Calculated properties

In5P4As (space group R3m), +2.25% shear strain between [0001] and [1-100] | r2SCAN | conduction-band effective mass 0.06 mₑ
Al2AsP (space group P3m1), -1.5% biaxial strain in the (10-10) plane | SevenNet-0 (machine-learned potential) (remark: without LO-TO splitting) | highest Γ-point phonon frequency 395 cm-1